Calculated properties

Crystal; Case; Method; Remark; Result
the gas-phase reaction NiCl2 + SiH4 → NiHCl + SiH3Cl; -; ωB97M(2)//PBE0-D3(BJ); "not checked against measurements; the program warned about an electronic state"; enthalpy change of the reaction at 298 K 68.7 kJ/mol
gas-phase reaction Mo(NMe2)4 + NH3 → Mo(NH2)(NMe2)3 + HNMe2; -; r2SCAN-D4//PBE0-D3(BJ); not checked against measurements; enthalpy change of the reaction at 298 K 23.6 kJ/mol
gas-phase reaction SiH3Cl → SiH2 + HCl; -; RPBE//PBE0-D3(BJ); not checked against measurements; molar reaction enthalpy at 298 K 292.8 kJ/mol
gas-phase reaction Ta(NtBu)(NEtMe)3 + H2O → Ta(NtBu)(NEtMe)2(OH) + HNEtMe; -; PBE0-D3(BJ); not checked against measurements; "enthalpy change of the reaction at 298 K -46.5 kJ/mol; ΔS_rxn at 298 K and 1 bar 43 J/(mol K)"
gas-phase reaction CH3C(CH3)NC(CH3)O → CH3C(CH3)NH + CH2CO; -; ωB97M-V//PBE0-D3(BJ); not checked against measurements; molar reaction enthalpy at 298 K 119.2 kJ/mol
the gas-phase reaction SiCl3N(C(CH3)(NCH3))(CH3) → SiCl3N(C(CH3)(N))(CH3) + CH3; -; ωB97M(2)//PBE0-D3(BJ); not checked against measurements; molar reaction enthalpy at 298 K 359.5 kJ/mol
WOCl4 + SiH2Cl2 → WO(SiHCl2)Cl3 + HCl (silylation, gas phase); -; r2SCAN-D4//ωB97X-D3(BJ); not checked against measurements; ΔH of reaction at 298 K 76.5 kJ/mol
gas-phase reaction Pt(MeCp)Me3 + H2 → PtHMe3 + MeCpH; -; ωB97M(2)//PBE0-D3(BJ); "not checked against measurements; a species has a lower, rearranged form"; enthalpy change of the reaction at 298 K 194.9 kJ/mol
the gas-phase protolysis SiHCl3 + HN(CH3)2 → SiCl3N(CH3)2 + H2; -; PBE0-D3(BJ)//ωB97X-D3(BJ); -; ΔH of reaction at 298 K -63.1 kJ/mol
gas-phase reaction CoCp(CO) + Si(OH)2(OSiH3)2 → CoH(OSi(OH)(OSiH3)2)Cp(CO); "second reactant: a molecular model of a geminal silanol; surface modeled: silica"; ωB97M-V//ωB97X-D3(BJ); not checked against measurements; "ΔH of reaction at 298 K 7.5 kJ/mol; molar Gibbs energy change on reaction at 100 °C and a pressure of 1 bar 92.0 kJ/mol; molar Gibbs energy change on reaction at 200 °C and a pressure of 1 bar 115.3 kJ/mol; molar Gibbs energy change on reaction at 300 °C and a pressure of 1 bar 138.5 kJ/mol; molar Gibbs energy change on reaction at 400 °C and a pressure of 1 bar 161.7 kJ/mol"
gas-phase reaction Co(Me-amd)2 → Co(Me-amd)(CH3) + CH3NCNCH3; Me-amd: N,N'-dimethylacetamidinate; PBE0-D3(BJ); "not checked against measurements; a ground state's spin is unsure"; "molar reaction enthalpy at 298 K 235.1 kJ/mol; ΔS_rxn (298 K, 1 bar) 206 J/(mol K)"
gas-phase reaction Al(CH3CH(CH3)O)(C2H5)2 → Al(CH3CH(CH3)O)(C2H5) + C2H5; -; r2SCAN-D4//PBE0-D3(BJ); not checked against measurements; molar reaction enthalpy at 298 K 287.8 kJ/mol
the gas-phase reaction WOI2 → WI2 + O; -; r2SCAN+rVV10//PBE0-D3(BJ); not checked against measurements; molar reaction enthalpy at 298 K 746.4 kJ/mol
gas-phase reaction BiH2Br → BiH + HBr; -; r2SCAN-D4//PBE0-D3(BJ); "not checked against measurements; spin-orbit coupling is treated only roughly"; enthalpy change of the reaction at 298 K 93.2 kJ/mol
gas-phase reaction ZrCp2Me2 + NH3 → ZrCp2Me(NH2) + CH4; -; CCSD(T)//PBE0-D3(BJ); not checked against measurements; enthalpy change of the reaction at 298 K -108.8 kJ/mol
the gas-phase oxidative addition Pt(CH3)2 + Si2H6 → Pt(SiH3)2(CH3)2; -; PBE0-D3(BJ)//ωB97X-D3(BJ); "the same calculation in ωB97M-V missed its lab check on transition metals' reaction enthalpies; a species has a lower, rearranged form"; ΔH of reaction at 298 K -158.6 kJ/mol